Computed values

r²SCAN+U run on Sr3CoO5 (No. 140) finished: B/G = 1.76, longitudinal sound velocity = 5.52 km s⁻¹, transverse speed of sound = 3.14 km s⁻¹, average sound velocity = 3.49 km s⁻¹, Debye temperature θ_D = 424 K, κ_ph,min = 1.1 W/m-K
r²SCAN run on ScMgGa (P63/mmc) (remark: metallic, and in good metals electrons carry most of the heat) finished: B/G = 1.37, longitudinal sound velocity = 5.91 km s⁻¹, transverse speed of sound = 3.60 km s⁻¹, average sound velocity = 3.97 km s⁻¹, Debye temperature θ_D = 439 K, κ_ph,min = 1.0 W/m-K
r²SCAN run on MnScCr2Se6 (No. 146) (remark: metallic, and in good metals electrons carry most of the heat) finished: B/G = 2.48, longitudinal sound velocity = 4.63 km s⁻¹, transverse speed of sound = 2.37 km s⁻¹, average sound velocity = 2.66 km s⁻¹, Debye temperature θ_D = 285 K, κ_ph,min = 0.68 W/m-K
r²SCAN run on CuFeO (No. 129) (remark: metallic, and in good metals electrons carry most of the heat) finished: B/G = 2.87, longitudinal sound velocity = 5.90 km s⁻¹, transverse speed of sound = 2.88 km s⁻¹, average sound velocity = 3.23 km s⁻¹, Debye temperature θ_D = 443 K, κ_ph,min = 1.4 W/m-K
r²SCAN run on LiY3Si2O8F2 (No. 15) finished: B/G = 1.72, longitudinal sound velocity = 6.90 km s⁻¹, transverse speed of sound = 3.95 km s⁻¹, average sound velocity = 4.39 km s⁻¹, Debye temperature θ_D = 574 K, κ_ph,min = 1.6 W/m-K
r²SCAN run on MgZr6Sn (P-6m2) (remark: metallic, and in good metals electrons carry most of the heat) finished: B/G = 2.02, longitudinal sound velocity = 4.96 km s⁻¹, transverse speed of sound = 2.71 km s⁻¹, average sound velocity = 3.02 km s⁻¹, Debye temperature θ_D = 319 K, κ_ph,min = 0.73 W/m-K
r²SCAN run on YbRu (No. 221) (remark: metallic, and in good metals electrons carry most of the heat) finished: B/G = 2.45, longitudinal sound velocity = 3.84 km s⁻¹, transverse speed of sound = 1.98 km s⁻¹, average sound velocity = 2.21 km s⁻¹, Debye temperature θ_D = 249 K, κ_ph,min = 0.62 W/m-K
r²SCAN run on Y4Ni3Si (Pmm2) (remark: metallic, and in good metals electrons carry most of the heat) finished: B/G = 3.19, longitudinal sound velocity = 4.51 km s⁻¹, transverse speed of sound = 2.12 km s⁻¹, average sound velocity = 2.38 km s⁻¹, Debye temperature θ_D = 258 K, κ_ph,min = 0.64 W/m-K
r²SCAN run on Sc3NiPt2Sn3 (No. 189) (remark: metallic, and in good metals electrons carry most of the heat) finished: B/G = 1.97, longitudinal sound velocity = 4.78 km s⁻¹, transverse speed of sound = 2.63 km s⁻¹, average sound velocity = 2.93 km s⁻¹, Debye temperature θ_D = 329 K, κ_ph,min = 0.79 W/m-K
r²SCAN run on RbGd2F7 (No. 65) finished: B/G = 2.90, longitudinal sound velocity = 4.04 km s⁻¹, transverse speed of sound = 1.96 km s⁻¹, average sound velocity = 2.21 km s⁻¹, Debye temperature θ_D = 250 K, κ_ph,min = 0.64 W/m-K
r²SCAN run on La2MgAl3 (No. 166) (remark: metallic, and in good metals electrons carry most of the heat) finished: B/G = 1.42, longitudinal sound velocity = 5.12 km s⁻¹, transverse speed of sound = 3.09 km s⁻¹, average sound velocity = 3.41 km s⁻¹, Debye temperature θ_D = 355 K, κ_ph,min = 0.77 W/m-K
r²SCAN+rVV10 run on 1T-hafnium(IV) selenide finished: B/G = 1.41, longitudinal sound velocity = 3.05 km s⁻¹, transverse speed of sound = 1.84 km s⁻¹, average sound velocity = 2.03 km s⁻¹, Debye temperature θ_D = 206 K, κ_ph,min = 0.44 W/m-K
r²SCAN run on Mg2GaCr3S8 (No. 166) finished: B/G = 2.38, longitudinal sound velocity = 6.38 km s⁻¹, transverse speed of sound = 3.31 km s⁻¹, average sound velocity = 3.70 km s⁻¹, Debye temperature θ_D = 413 K, κ_ph,min = 1.0 W/m-K
r²SCAN+U run on NiPdTeO6 (No. 102) finished: B/G = 2.66, longitudinal sound velocity = 6.72 km s⁻¹, transverse speed of sound = 3.36 km s⁻¹, average sound velocity = 3.77 km s⁻¹, Debye temperature θ_D = 509 K, κ_ph,min = 1.5 W/m-K
r²SCAN run on CaY5 (No. 38) (remark: metallic, and in good metals electrons carry most of the heat) finished: B/G = 1.48, longitudinal sound velocity = 4.22 km s⁻¹, transverse speed of sound = 2.52 km s⁻¹, average sound velocity = 2.78 km s⁻¹, Debye temperature θ_D = 255 K, κ_ph,min = 0.49 W/m-K
r²SCAN run on Sc3Mg3CuGe2 (P-62m) (remark: metallic, and in good metals electrons carry most of the heat) finished: B/G = 1.36, longitudinal sound velocity = 6.20 km s⁻¹, transverse speed of sound = 3.78 km s⁻¹, average sound velocity = 4.18 km s⁻¹, Debye temperature θ_D = 467 K, κ_ph,min = 1.1 W/m-K
r²SCAN+U run on BaCoRhO6 (No. 1) finished: B/G = 2.61, longitudinal sound velocity = 5.45 km s⁻¹, transverse speed of sound = 2.75 km s⁻¹, average sound velocity = 3.08 km s⁻¹, Debye temperature θ_D = 380 K, κ_ph,min = 1.0 W/m-K
r²SCAN run on Sr3In2Ga3 (No. 63) (remark: metallic, and in good metals electrons carry most of the heat) finished: B/G = 1.38, longitudinal sound velocity = 3.91 km s⁻¹, transverse speed of sound = 2.38 km s⁻¹, average sound velocity = 2.63 km s⁻¹, Debye temperature θ_D = 259 K, κ_ph,min = 0.53 W/m-K
r²SCAN run on Sc3CoRu2Ga3 (No. 189) (remark: metallic, and in good metals electrons carry most of the heat) finished: B/G = 3.23, longitudinal sound velocity = 5.16 km s⁻¹, transverse speed of sound = 2.41 km s⁻¹, average sound velocity = 2.72 km s⁻¹, Debye temperature θ_D = 321 K, κ_ph,min = 0.87 W/m-K
r²SCAN+rVV10 run on Nb3SBr7 (No. 156) finished: B/G = 1.68, longitudinal sound velocity = 3.40 km s⁻¹, transverse speed of sound = 1.96 km s⁻¹, average sound velocity = 2.18 km s⁻¹, Debye temperature θ_D = 221 K, κ_ph,min = 0.47 W/m-K
r²SCAN+rVV10 run on BaLaS2 (No. 166) (remark: metallic, and in good metals electrons carry most of the heat) finished: B/G = 1.81, longitudinal sound velocity = 4.76 km s⁻¹, transverse speed of sound = 2.68 km s⁻¹, average sound velocity = 2.98 km s⁻¹, Debye temperature θ_D = 291 K, κ_ph,min = 0.61 W/m-K
r²SCAN run on ordered CoGe0.5Si0.5 (No. 4) (remark: metallic, and in good metals electrons carry most of the heat) finished: B/G = 1.96, longitudinal sound velocity = 6.60 km s⁻¹, transverse speed of sound = 3.63 km s⁻¹, average sound velocity = 4.05 km s⁻¹, Debye temperature θ_D = 538 K, κ_ph,min = 1.5 W/m-K
r²SCAN run on V4Mo3Mn (P4/mmm) (remark: metallic, and in good metals electrons carry most of the heat) finished: B/G = 2.29, longitudinal sound velocity = 5.91 km s⁻¹, transverse speed of sound = 3.11 km s⁻¹, average sound velocity = 3.47 km s⁻¹, Debye temperature θ_D = 428 K, κ_ph,min = 1.2 W/m-K
r²SCAN run on Ba3Zn4Ge4 (Immm) (remark: metallic, and in good metals electrons carry most of the heat) finished: B/G = 1.42, longitudinal sound velocity = 4.08 km s⁻¹, transverse speed of sound = 2.46 km s⁻¹, average sound velocity = 2.72 km s⁻¹, Debye temperature θ_D = 278 K, κ_ph,min = 0.59 W/m-K
r²SCAN run on Y4PdCu3 (No. 25) (remark: metallic, and in good metals electrons carry most of the heat) finished: B/G = 3.50, longitudinal sound velocity = 4.08 km s⁻¹, transverse speed of sound = 1.85 km s⁻¹, average sound velocity = 2.09 km s⁻¹, Debye temperature θ_D = 223 K, κ_ph,min = 0.56 W/m-K
r²SCAN run on Sc2AuAlC (No. 123) (remark: metallic, and in good metals electrons carry most of the heat) finished: B/G = 1.66, longitudinal sound velocity = 5.84 km s⁻¹, transverse speed of sound = 3.38 km s⁻¹, average sound velocity = 3.75 km s⁻¹, Debye temperature θ_D = 442 K, κ_ph,min = 1.1 W/m-K
r²SCAN run on half-Heusler HfIrSb (F-43m) finished: B/G = 2.16, longitudinal sound velocity = 4.58 km s⁻¹, transverse speed of sound = 2.45 km s⁻¹, average sound velocity = 2.74 km s⁻¹, Debye temperature θ_D = 296 K, κ_ph,min = 0.70 W/m-K
r²SCAN+U run on MoP4O12 (No. 15) finished: B/G = 1.46, longitudinal sound velocity = 5.05 km s⁻¹, transverse speed of sound = 3.03 km s⁻¹, average sound velocity = 3.35 km s⁻¹, Debye temperature θ_D = 426 K, κ_ph,min = 1.1 W/m-K
r²SCAN run on Mn2VTe4 (C2/m) (remark: metallic, and in good metals electrons carry most of the heat) finished: B/G = 2.12, longitudinal sound velocity = 3.73 km s⁻¹, transverse speed of sound = 2.01 km s⁻¹, average sound velocity = 2.24 km s⁻¹, Debye temperature θ_D = 227 K, κ_ph,min = 0.50 W/m-K
r²SCAN run on TiPd5Ag2 (No. 139) (remark: metallic, and in good metals electrons carry most of the heat) finished: B/G = 2.70, longitudinal sound velocity = 4.72 km s⁻¹, transverse speed of sound = 2.35 km s⁻¹, average sound velocity = 2.64 km s⁻¹, Debye temperature θ_D = 316 K, κ_ph,min = 0.85 W/m-K
r²SCAN+U run on NiTaO4 (No. 109) finished: B/G = 2.10, longitudinal sound velocity = 6.31 km s⁻¹, transverse speed of sound = 3.40 km s⁻¹, average sound velocity = 3.80 km s⁻¹, Debye temperature θ_D = 513 K, κ_ph,min = 1.5 W/m-K
r²SCAN run on K2TcF6 (P-3m1) finished: B/G = 2.02, longitudinal sound velocity = 3.90 km s⁻¹, transverse speed of sound = 2.13 km s⁻¹, average sound velocity = 2.38 km s⁻¹, Debye temperature θ_D = 288 K, κ_ph,min = 0.75 W/m-K